First-principles data

Formula, System, Theory, Remark, Activation barrier from the adsorbed reactant [eV], Energy of the transition state relative to the gas-phase reactant [eV]
Co(acac)3* → Co(CH3C(O)CHC(CH2)O)(acac)2* + H* on Co(0001), acac: acetylacetonate, optB88-vdW//rev-vdW-DF2, "the same calculation in rev-vdW-DF2 missed its lab check; close to its periodic image, so may depend on the cell's size; the barrier may be far too high, as the path may not begin at the reactant's lowest pose; it probably has a faster way to split", 0.68, -1.87